According to GGA-PBEsol, AlBNSb (R3m) has a cell volume per atom of 14.4 Å^3/atom.
At the GGA-PBEsol level, Al$_{2}$Hf (I4/mmm) shows a cell volume per atom of 17.5 Å^3/atom.